Simulation summary

Ca5SiO4(PO4)2 (P212121, No. 19) by r2SCAN => DOS effective mass m_d* of the conduction band 0.58 m₀, effective density of states in the conduction band at room temperature 1.1e+19 cm⁻³, energy separation to the next conduction band 0.36 eV, hole effective mass 37 m₀, hole DOS mass m_dh 18 m₀, valence-band effective DOS at room temperature 1.9e+21 cm⁻³
Tl2Ba2PbCu2O8 (I4/mmm, No. 139) by r2SCAN => V/N 15.4 Å3/atom
MnNi9Ga2 (P4/mmm, No. 123) by r2SCAN => average net Bader charge per Mn atom 0.69 e, average net Bader charge per Ni atom -0.18 e, average net Bader charge per Ga atom 0.45 e
AuSn3Se4 (I4/mmm) by r2SCAN+rVV10 => N_5d(E_F) of Au in states/(eV·Au atom) 0.31, N_5s(E_F) of Sn in states/(eV·Sn atom) 0.14, N_5p(E_F) of Sn in states/(eV·Sn atom) 0.13, N_4p(E_F) of Se in states/(eV·Se atom) 0.31